| formula | symmetry | system | method | result |
|---|---|---|---|---|
| Ca2MnO3 | #71 | +1.2% uniaxial deformation along [010] | PET-OMat-S (machine-learned potential) | volume 13 Å³ per atom |
| TiMoCo6 | #187 | -3% biaxial strain parallel to (0001) | r²SCAN | strain normal to the (0001) plane 1.752 % |